DFT results

Formula	Symmetry	Case	Theory	Result
Sc3IrRhPb	I4/mmm	I4/mmm order with 100% unlike pairs	PBEsol+DMFT	largest lasting moment of a d shell in the paramagnet 0.068 μB; largest instantaneous moment of a d shell 1.194 μB; mass enhancement of the quasiparticles 1.031
monoclinic CoRuBr$_6$	#12	-	r2SCAN+rVV10	net moment 0.61 μB/atom
hexagonal ZrRhGa	#189	-	OFR2	density of states within about 0.2 eV of the Fermi level 0.586 states/eV per atom
tetragonal CsAuC$_2$	#131	-	evGW0@r2SCAN	calculated band gap 3.60 eV
trigonal Ni$_4$In$_3$Sn$_2$Sb	#156	-3.6% biaxial strain in the (0001) plane	PBEsol	volume 17.8 Å³/atom
rhombohedral Zn$_7$S$_2$Te$_5$	#160	-	r2SCAN	lattice constant a 4.190 Å; lattice constant c 71.69 Å; density 5.301 g/cm³; mean distance to the nearest neighbour 2.510 Å
SnSi2	Fm-3m	-	PET-OMat-S (machine-learned potential)	energy of formation 0.74 eV/atom
Ag2AlBSe4	I-4	-	SevenNet-l3i5 (machine-learned potential)	lowest optical phonon at the zone centre (negative if imaginary) 30.81 cm⁻¹